{"compound": "Ta2AlC", "space_group": "P63/mmc", "system": "Cl trapped at a vacancy of Ta, Cl next to 3 Al and 1 Ta", "method": "r2SCAN", "shortest Cl-Al distance [Å]": 2.34, "shortest Cl-Ta distance [Å]": 2.61, "distance of Cl from the nearest ideal Ta site (a vacated one) [Å]": 1.78}